DFT results

With rSCAN, we obtain for BaCuZn2 (Cmcm) a formation energy per atom of -0.2 eV/atom.